Computed values

Calculations on a sheet of Pb3Br4Cl2 with GGA-PBEsol (remark: doubtful: it includes the strain energy of another functional's geometry) yield an alloy formation energy referenced to the corresponding PbBr$_{2}$ and PbCl$_{2}$ sheets of 0.724 meV atom⁻¹.
With PW91, we obtain for a 2D form of PbBrCl (remark: doubtful: the cell and its end members may not have kept one structure) an alloy formation energy referenced to the corresponding PbBr$_{2}$ and PbCl$_{2}$ sheets of 0.633 meV atom⁻¹.